Simulation summary

ωB97M-V//ωB97X-D3(BJ) run on the gas-phase ion-pair formation e⁻ + RuF2Cl2 → RuFCl2⁺ + F⁻ + e⁻ (remark: not checked against measurements; a ground state's spin is unsure) finished: thermochemical threshold at 0 K = 9.76 eV
r²SCAN-D4//ωB97X-D3(BJ) run on ionizing collision of an electron with a free CF3OCHF2 molecule producing CF3OCF2 + H⁺ + 2e, parent molecule: difluoromethyl trifluoromethyl ether finished: thermochemical threshold at 0 K = 17.81 eV
ωB97M-V//ωB97X-D3(BJ) run on gas-phase ion-pair formation e⁻ + SiF3(acac) → SiF2(acac)⁺ + F⁻ + e⁻, acac: acetylacetonato (remark: not checked against measurements) finished: thermochemical threshold at 0 K = 7.96 eV
CCSD(T)//ωB97X-D3(BJ) run on gas-phase dissociative ionization e⁻ + AsMe3 → AsMe2 + CH3⁺ + 2 e⁻ (remark: not checked against measurements) finished: thermochemical threshold at 0 K = 12.55 eV
ωB97M-V//ωB97X-D3(BJ) run on gas-phase dissociative ionization e⁻ + GaCl2(NEtMe) → GaCl(NEtMe)⁺ + Cl + 2 e⁻ (remark: not checked against measurements) finished: thermochemical threshold at 0 K = 11.26 eV
r²SCAN-D4//ωB97X-D3(BJ) run on gas-phase dissociative ionization e⁻ + Cu(OEt) → Cu + OEt⁺ (rearranged) + 2 e⁻ (remark: not checked against measurements) finished: thermochemical threshold at 0 K = 8.93 eV
r²SCAN-D4//ωB97X-D3(BJ) run on gas-phase dissociative ionization e⁻ + SbH2(NHMe) → SbH2 + NHMe⁺ (rearranged) + 2 e⁻ (remark: not checked against measurements) finished: thermochemical threshold at 0 K = 8.27 eV
ωB97M-V//ωB97X-D3(BJ) run on gas-phase dissociative electron attachment e⁻ + nBuSH → CH3CH2CH2CH2S + H⁻, parent molecule: 1-butanethiol (remark: not checked against measurements) finished: thermochemical threshold at 0 K = 2.90 eV
B2GP-PLYP-D3(BJ)//ωB97X-D3(BJ) run on the gas-phase dissociative ionization e⁻ + GaH3(NCMe) → GaH3⁺ (as loosely held pieces) + MeCN + 2 e⁻, NCMe: acetonitrile (remark: not checked against measurements) finished: thermochemical threshold at 0 K = 10.74 eV
ωB97M-V//ωB97X-D3(BJ) run on the gas-phase ion-pair formation e⁻ + PH2(NCO) → PH2⁺ + NCO⁻ + e⁻ (remark: not checked against measurements) finished: thermochemical threshold at 0 K = 9.79 eV
ωB97M-V//ωB97X-D3(BJ) run on gas-phase dissociative ionization e⁻ + Mo(MeCp) → Mo + MeCp⁺ + 2 e⁻ (remark: not checked against measurements; a ground state's spin is unsure) finished: thermochemical threshold at 0 K = 10.24 eV
ωB97M-V//ωB97X-D3(BJ) run on gas-phase dissociative attachment (e + Pt(CO)3 → CO + Pt(CO)2⁻) (remark: not checked against measurements) finished: thermochemical threshold at 0 K = 0.09 eV
r²SCAN-D4//ωB97X-D3(BJ) run on gas-phase dissociative attachment (e + Bi(SH)2 → SH + Bi(SH)⁻) (remark: not checked against measurements) finished: thermochemical threshold at 0 K = 0.63 eV
PBE0-D3(BJ)//ωB97X-D3(BJ) run on formation of the PtBr(CO)⁺/Br⁻ ion pair in electron collisions with free PtBr2(CO) molecules (remark: not checked against measurements) finished: thermochemical threshold at 0 K = 8.57 eV
ωB97M-V//ωB97X-D3(BJ) run on gas-phase dissociative electron attachment e⁻ + CdMe2 → CdMe + CH3⁻ (remark: not checked against measurements) finished: thermochemical threshold at 0 K = 2.70 eV
ωB97M-V//ωB97X-D3(BJ) run on gas-phase ion-pair formation e⁻ + AlMe3 → AlMe2⁺ + CH3⁻ + e⁻ (remark: not checked against measurements) finished: thermochemical threshold at 0 K = 9.57 eV
r²SCAN-D4//ωB97X-D3(BJ) run on dissociative attachment of a free electron to RuH(CO) (gas phase, products Ru(CO)⁻ and H) (remark: not checked against measurements) finished: thermochemical threshold at 0 K = 1.64 eV
B2GP-PLYP-D3(BJ)//ωB97X-D3(BJ) run on ionizing collision of an electron with a free C2F2 molecule producing C2F + F⁺ + 2e, parent molecule: difluoroacetylene (remark: this method's mean absolute error is over its lab check's limit) finished: thermochemical threshold at 0 K = 22.76 eV
PBE0-D3(BJ)//ωB97X-D3(BJ) run on gas-phase dissociative electron attachment e⁻ + PH2(OMe) → PH(OMe)⁻ + H (remark: not checked against measurements) finished: thermochemical threshold at 0 K = 2.42 eV
ωB97M-V//ωB97X-D3(BJ) run on gas-phase dissociative ionization e⁻ + As(tBu) → As⁺ + tBu + 2 e⁻ (remark: not checked against measurements; an atom's spin-orbit lowering may be too small) finished: thermochemical threshold at 0 K = 11.68 eV
ωB97M-V//ωB97X-D3(BJ) run on dissociative ionization of gas-phase BiH3 by electron impact to give BiH2⁺ + H + 2e⁻ (remark: not checked against measurements) finished: thermochemical threshold at 0 K = 10.64 eV
r²SCAN-D4//ωB97X-D3(BJ) run on EI fragmentation SrCl + e⁻ → Cl⁺ + Sr + 2e⁻ in the gas phase (remark: not checked against measurements) finished: thermochemical threshold at 0 K = 17.64 eV
ωB97M-V//ωB97X-D3(BJ) run on ionizing collision of an electron with a free BH2(OH2) molecule producing BH(OH2) + H⁺ + 2e (remark: not checked against measurements; a structure keeps a stray imaginary mode; the neutral has a lower form) finished: thermochemical threshold at 0 K = 17.15 eV
ωB97M-V//ωB97X-D3(BJ) run on the gas-phase dissociative ionization e⁻ + Zn(tBu)2 → Zn(tBu) + tBu⁺ + 2 e⁻ (remark: not checked against measurements) finished: thermochemical threshold at 0 K = 8.99 eV